DFT results

B1 lanthanum monobismuthide | revPBE | volume per atom: 37.9 Å3/atom
magnesium germanium diarsenide [#156] | SCAN | volume per atom: 25.1 Å3/atom